DFT results

Calculations on Al2 La1 O6 Sc1 (space group Imm2) (+0.8% biaxial strain in the (001) plane) with DFT (PBEsol) yield a volume per atom of 10.3 Å³ per atom.